[PBE0-D3(BJ)] gas-phase reaction RuCp(allyl)(CO) + H2 → RuCpH(CO) + propene: transition-state imaginary wavenumber (magnitude) = 1642 cm⁻¹, H-H distance of the breaking bond at the TS = 1.042 Å, breaking Ru-C bond length in the transition state = 3.393 Å, length of the incipient C-H bond at the first-order saddle point = 1.493 Å, length of the incipient Ru-H bond at the first-order saddle point = 1.700 Å
[transition-state theory on optB88-vdW//r2SCAN+rVV10] bare (111) face of copper, reaction [C4H9S]* + Hf(NEtMe)4 → NEtMe* + [C4H9S]Hf(NEtMe)3* (Hf(NEtMe)4 = tetrakis(ethylmethylamido)hafnium) at a full inhibitor layer of butanethiol (bound by BuSH → C4H9S* + ½ H2; 6.1 per nm²), less one molecule per cell,, 1.48 nm² periodic slab, gas held at 10 Pa (remark: not checked against measurements; a higher saddle may lie on the way; a surface atom is drawn up, over an unknown barrier; an inhibitor lifts off the surface, over an unknown barrier; an unconfirmed saddle; with estimated vibrations): log10 of the forward rate constant from the adsorbed state (s⁻¹) at 250 °C = -6.0
[HSE06-D3(BJ)//r2SCAN+rVV10] a-Al2O3 surface, F surface density 7.2 nm⁻², reaction Al* + 3 F* + 2 SiH4(g) → Al vacancy + AlH2F(g) + 2 SiH3F(g) at a top Al atom (originally bonded to 2 O and 2 F), lateral cell area of 1.11 nm² (remark: r2SCAN+rVV10 missed its lab check on which materials etch; one patch of a glass that a learned potential made; the surface is metastable, as it has a lower form): overall reaction energy per atom removed = 4.33 eV
[LDA on r2SCAN+rVV10 geometries] freestanding AlN thin film with (10-10) orientation and 6 cation layers derived from the wurtzite structure (P63mc), 2×1 lateral supercell (A = 31 Å²), top and bottom surfaces each carrying 3 H2O (remark: not checked against measurements; some molecules are loosely bound and turn easily; sensitive to the arrangement of H): magnitude of the vacuum potential step across the slab = 0.00 eV
[r2SCAN+rVV10] Hf0.5Zr0.5O2 with the monoclinic P21/c structure, Sr acceptors on 3.12% of the cation sublattice, O-site vacancies (1.56%) providing charge compensation, in-plane lattice fixed to the polar phase's (111) plane at 0% biaxial strain, most stable orientation of this phase, one Zr16Hf15SrO63 special quasirandom structure (remark: not checked against measurements; the monoclinic phase is strongly distorted): direction-averaged clamped-strain static permittivity = 31.5, low-frequency clamped dielectric constant normal to the film, long axis at about 55° and twofold axis at about 55° to the normal, normal within its acute angle = 25.3, mean electronic dielectric constant = 4.67, lowest principal static κ at fixed strain = 17.0, intermediate principal static dielectric constant (strain-clamped) = 24.4, maximum principal value of the clamped static dielectric tensor (constant strain) = 52.9
[r2SCAN+rVV10] unsupported (010) thin film of β-phase (C2/m) Ga2O3 with a thickness of 10 cation layers, Miller indices referred to a 12.2 × 3.0 × 5.8 Å cell, under +2% biaxial strain, clean surfaces (remark: not checked against measurements): surface energy (mean of both faces, relative to the equally strained crystal) = 1.74 J/m2, energy relative to the bulk β (C2/m) phase without strain = 416.4 meV per cation, energy of the equally strained crystal that it was cut from relative to the bulk β (C2/m) phase without strain = 25.8 meV per cation, magnitude of the vacuum potential step across the slab = 0.00 eV
[B2GP-PLYP-D3(BJ)//ωB97X-D3(BJ)] the gas-phase dissociative ionization e⁻ + SnHBr2 → SnHBr⁺ + Br + 2 e⁻ (remark: not checked against measurements): reaction threshold energy from thermochemistry at 0 K = 10.82 eV
[RPA@PBEsol//r2SCAN+rVV10] hydroxylated bixbyite Y2O3(111) surface bearing 3.1 bridging OH/nm², after 3.1 OH/nm² were substituted by Cl, reaction OH(surface) + HCl(g) → Cl(surface) + H2O(g), lateral cell area of 1.94 nm² (remark: not checked against measurements): mean ΔE_rxn from zero up to this coverage = -0.70 eV